Al-doped polar orthorhombic HfO2 (Pca2₁) with Al on 12.5% of cation sites and charge-compensating vacancies on 3.12% of O sites ((001) film, in-plane biaxial strain -2%, a single quasi-random Hf28Al4O62 configuration, best (lowest) unconstrained path found for reversing P in 32 f.u.) was studied in HSE06 on r²SCAN+rVV10 geometries (remark: a more distorted form of the stress-free polar phase is lower), where its calculated band gap (at the transition state) equals 5.61 eV.
An O atom (bonded to 1 In, 1 Ga and 1 Zn; 3.30 Å from the defect) at an O vacancy (charge 0; the missing O was bonded to 1 In, 1 Ga and 2 Zn; nearest metals Ga at 1.3 Å, Zn at 1.8 Å, Zn at 1.9 Å, In at 2.4 Å and In at 3.3 Å) in amorphous InGaZnO_x (In/Ga/Zn molar ratio 2/3/1) was studied in r²SCAN (remark: such values missed their lab check; a learned potential made the glass), where its ¹⁷O quadrupole coupling C_Q (eQV_zz/h) equals 4.74 MHz and its electric field gradient asymmetry parameter equals 0.24.
Within RPBE ΔSCF on r²SCAN+rVV10 geometries, an F atom (in C4F3; bonded to C; one of 3 alike) of reacted hexafluorobutadiene (split into 3 × F (on W) and C4F3 (on W)) on bare W(110) surface (adsorbate coverage of 0.88 per nm²) (remark: not checked against measurements; other products may be lower) is found to have a ΔE_B(F 1s) + Φ(adsorbate-free surface), relative to the average over 6 F bonded to C in gaseous C4F6 of -3.95 eV.
Within harmonic transition-state theory on optB88-vdW//rev-vdW-DF2, the reaction Ni(tmeda)Cl2* → NiCl2* + tmeda* on Al/Ni-terminated NiAl(110) precovered with 6.1 Cl per nm² (1.64 nm² cell, tmeda: tetramethylethylenediamine) (remark: the same calculation in rev-vdW-DF2 missed its lab check on clean surfaces' barriers; the barrier may be too high, as the path starts above the reactants' lowest state; the search may have missed a lower arrangement of the layer; the path may rise further; any barrier to entering the layer is left out; only an estimate, as no saddle converged; may be too fast, as any rise to the separated fragments isn't counted) is found to have a log10 of the probability of reaction per impinging gas molecule at 300 °C, provided the layer does not block it of 0.0.
Within HSE06, a defect pair of an aluminum atom occupying a boron lattice site and a beryllium atom occupying a boron lattice site in h-BN (at the measured lattice, charge 0, spin 1/2, about C1 symmetry, nucleus: N with 3 B at 1.43 to 1.47 Å, 2.4 Å from the atom with the most spin) is found to have a ¹⁴N Fermi contact hyperfine constant of 4.98 MHz, an axial part b of the ¹⁴N hyperfine interaction (A∥ = a_iso + 2b) of 2.65 MHz, a ¹⁴N NQCC of 0.56 MHz, an asymmetry parameter η of 0.64, a local spin population from Voronoi analysis of 0.045 electrons and a net s-electron spin within the atom's projector augmented-wave sphere of 0.002 electrons.
The reaction O-Sn(tBu)(NMe2)2* + NH3 → O-Sn(tBu)(NH2)(NMe2)* + HNMe2 (co-reactant's ligand exchange; following O-H* + Sn(tBu)(NMe2)3 → O-Sn(tBu)(NMe2)2* + HNMe2; the grafted Sn is bonded to one O of the surface) on α-cristobalite SiO2(101) with 4.9 single silanols per nm² (1.63 nm² cell) was studied in HSE06-D3(BJ)//r²SCAN+rVV10 (remark: not checked against measurements), where its reactant E_ad (negative for exothermic adsorption) equals -0.67 eV, its ΔE_rxn (separated reactants → separated products) equals -0.05 eV, its ΔE (separated reactants → adsorbed products, before desorption) equals -0.47 eV and its energy required to desorb the gaseous product equals 0.43 eV.
One impact of a neutral 75 eV Ar atom on fluorinated (-111) surface of monoclinic HfO2 with 18.3 fluorine atoms per square nanometer (normal incidence, aimed 0.1 Å from the highest atom (F), path passing 0.08 Å from F 1.8 Å above the top and 0.69 Å from Hf at the top, slab at 0 K, at peak force on the projectile) was studied in r²SCAN molecular dynamics (remark: one trajectory, not a mean), where its force acting on the projectile equals 76.3 eV/Å, its distance from the impinging particle to its closest fluorine neighbor equals 1.14 Å, its instantaneous penetration depth of the projectile from the topmost host atom (negative above it) equals -2.56 Å and its instantaneous projectile kinetic energy equals 27.44 eV.
A vanadium atom occupying a tantalum lattice site in Ta4N5 (#87) was studied in PBEsol on r²SCAN geometries (remark: not checked against measurements), where its solution energy of V relative to bulk V and bulk Ta equals 0.41 eV.
Within PBEsol on HSE06 geometries, a defect pair of a lanthanum atom occupying a hafnium lattice site and a tungsten atom occupying a hafnium lattice site in HfZrO4 (#7) (polar orthorhombic phase, Hf and Zr in alternate (001) planes, charge -1, spin 1, about C1 symmetry, nucleus: Hf with 7 O at 2.04 to 2.24 Å, 3.46 Å from the atom with the most spin) (remark: hardly checked against measurements for such a metal; the isotropic part lacks core polarization) is found to have an A_iso(¹⁷⁷Hf) of 8.26 MHz and a ¹⁷⁷Hf dipolar HFC A_dip (A∥ = A_iso + 2A_dip) of 0.32 MHz.
A palladium atom occupying a silicon lattice site in β-Si3N4 (#176) (charge -3, spin 1/2, about C1 symmetry, nucleus: Pd with 4 N at 2.01 to 2.26 Å and 1 Si at 2.41 Å, part of the defect and with the most spin) was studied in DD-PBE0 on HSE06 geometries (remark: transition-metal guests' couplings missed their lab check; the orbital term is left out, and may be large), where its isotropic ¹⁰⁵Pd hyperfine coupling a equals -21.7 MHz and its b(¹⁰⁵Pd) [A∥ = a + 2b] equals 31.8 MHz.
Within optB88-vdW//rev-vdW-DF2, Cl atom transfer from adsorbed SiClCH3 to the Si-terminated Mo5Si3(110) surface, leaving SiCH3* (remark: not checked against measurements) is found to have a reaction energy with each species adsorbed separately of -0.34 eV.
Within harmonic transition-state theory on r²SCAN+rVV10//rev-vdW-DF2, the reaction Ir(cod)(Cp)* + O* → Ir(cyclo[CCHCHCHCH])(cod)* + OH* on Ir(211) (cod: 1,5-cyclooctadiene) (remark: the same calculation in rev-vdW-DF2 missed its lab check on barriers; an adsorbate's ring lies on the surface, and has nearly left its metal; the barrier may be far too high, as the path may not begin at the reactant's lowest pose) is found to have a log10 of the forward reaction rate per site in s⁻¹ at unit coverages and 200 °C of -2.2, a log10 of the forward reaction rate per site in s⁻¹ at unit coverages and 300 °C of 0.4, a log10 of the forward reaction rate per site in s⁻¹ at unit coverages and 400 °C of 2.2 and a log10 of the reverse rate constant in s⁻¹ at 300 °C, per site at unit coverages of -12.3.
Within r²SCAN, an O atom (bonded to 1 In, 1 Ga and 2 Zn; 3.67 Å from the defect) at an O vacancy holding one H (charge +1; as H on metal; the missing O was bonded to 1 Ga and 2 Zn; nearest metals Ga at 1.8 Å, Zn at 2.1 Å, Zn at 2.8 Å, Zn at 3.2 Å and Zn at 3.3 Å) in amorphous InGaZnO_x (In/Ga/Zn molar ratio 1/1/4) (remark: not checked against measurements; a learned potential made the glass; without the cell's charged background, about 0.2 eV higher per unit of positive charge; with the core hole its sign may differ) is found to have an initial-state O 1s core-level binding energy shift relative to the O average in the defect-free film of -0.03 eV and an initial-state chemical shift of the O 1s XPS binding energy from the same atom's defect-free value of 0.06 eV.
the reaction NH2* + O* → NH* + OH* on Si/Ti-terminated Ti5Si3(0001) was studied in RPBE//rev-vdW-DF2 (remark: the program warned about an electronic state; an adsorbed atom has sunk below the surface; a much lower path may exist), where its reaction barrier referenced to the separately adsorbed reactants equals 2.20 eV.
Within PBEsol ΔSCF on r²SCAN+rVV10 geometries, a surface Si atom (bonded to N and 2 Si, and to O of the adsorbate; 1.6 Å below the adsorbate-free surface's top heavy atom) beside reacted CO2 (inserted into a surface Si-Si bond) on Si(100)-(2×1), with one NH2 and one H on each dimer, and every NH2 on the same side of the row (coverage 0.85 per nm²) (remark: other products may be lower) is found to have a Si 2p3/2 binding energy (referenced to the vacuum level of the adsorbate-free surface, calibrated to one measured line) of 104.75 eV and an E_B(Si 2p3/2) − E_B(substrate Si 2p3/2) of 1.37 eV.
aqueous-phase silicon–nitrogen bond hydrolysis assisted by H3PO4 in silicon nitride modeled as the Si(OH)3-NHSi(NH2)3 cluster (1 M etchant, 3 more waters treated explicitly, associative channel) was studied in ωB97M-V/C-PCM//B3LYP-D4 (remark: this method missed its lab check), where its free energy of the fourth transition state (Si–N bond breaking with hydrogen transfer) with respect to the isolated reactants at 25 °C equals 33.7 kJ mol⁻¹ and its Gibbs free energy change from the separated reactants to the product complex at 25 °C equals -39.4 kJ mol⁻¹.